{"compound": "hydroxylated m-ZrO2(-111) slab with 4.5 bridge-bonded OH per nm² of surface", "system": "surface O atom (bonded to Zr, and to Zr of the adsorbate; 0.3 Å above the adsorbate-free surface's top heavy atom) beside the adsorbed product of the step O-H* + (O)2Zr(C5H5)(NMe2)* → (O)3Zr(C5H5)* + HNMe2 (earlier: ZrCp(NMe2)3 binds at O-H and loses NMe2 as HNMe2, then the grafted group loses NMe2 as HNMe2 to another O-H), coverage 0.75 per nm²", "method": "r2SCAN+rVV10", "remark": "the product may have lower forms", "O-Zr bond distance [Å]": 2.07, "distance from surface O to the bonded Zr atom of the adsorbate [Å]": 1.90}